Q: What does PBE+D2 give for simple cubic tin?
A: The N(E) within ~0.4 eV of EF is 0.548 states/eV per atom.

Q: What does PBEsol give for ScInAlN3 [P3m1]?
A: The hole eff. mass (directional harmonic avg.) is 0.816 m₀.

Task: estimate the r2SCAN result for MoVN2 [Pmm2].
Answer: ΔHf -0.9 eV per atom

Q: What does PBE give for ScGaB2N4 [P-42m, #111] (uniaxial strain ε = +0.8% along [110])?
A: The calculated Eg^dir is 2.611 eV.

Task: estimate the r2SCAN result for Hf2MoSi6 [I4/mmm, #139] (lattice fixed to that of W2MoSi6).
Answer: nearest-neighbor distance averaged over all atoms 2.505 angstrom and mean bond length between the Hf site and its 10 nearest neighbours 2.659 angstrom

Q: What does LDA give for YSc2Al2N5 [Imm2, #44]?
A: The ρ_calc is 4.753 g/cm³, the nearest-neighbor distance averaged over all atoms is 2.116 angstrom, the lattice constant a is 3.065 angstrom, the lattice parameter b is 4.482 angstrom, the unit-cell parameter c is 15.40 angstrom and the mean bond length between the Al site and its 6 nearest neighbours is 2.153 angstrom.

Q: What does LDA give for CrMnPGe [Cm, #8] (remark: doubtful)?
A: The magnetization M is 0.0 μB per atom.

Q: What does r2SCAN give for Ca2BiNbO6 [I4/m, #87]?
A: The ρ_calc is 5.634 g/cm³, the nearest-neighbor distance averaged over all atoms is 2.113 angstrom, the lattice constant a is 5.779 angstrom, the unit-cell parameter c is 8.436 angstrom and the mean bond length between the Ca site and its 8 nearest neighbours is 2.699 angstrom.

Task: estimate the PET-OMat-S (machine-learned potential) result for PtAg2Cu3 [P4mm].
Answer: shear modulus (VRH average) 34.85 GPa, Young's modulus (Voigt–Reuss–Hill average) 95.97 GPa, C11 170.8 GPa, C12 95.46 GPa, C13 124.6 GPa and C33 138.4 GPa

In the lab, Al0.5In0.5N (alloy, wurtzite, P63mc) shows an optical gap of 2.56 eV (film, sputtered on sapphire, degenerate n-type 10^20-10^21 cm-3, Burstein-Moss shifted).
Q: What does PW91 give for InAlN2 [P3m1, #156]?
A: The calculated Eg^dir is 0.339 eV.

Task: estimate the PBE+D3(BJ) result for 2H-tin disulfide [P-3m1, #164] (P = 4.5 GPa).
Answer: volumetric change -9.703 %

Q: What does SevenNet-0+D3(BJ) (machine-learned potential) give for demicheleite-(Cl) (bismuth sulfochloride) (-1% (001) biaxial strain)?
A: The strain energy Es is 0.437 meV/atom and the average in-plane stress (σxx + σyy)/2 (tensile > 0) is -0.275 GPa.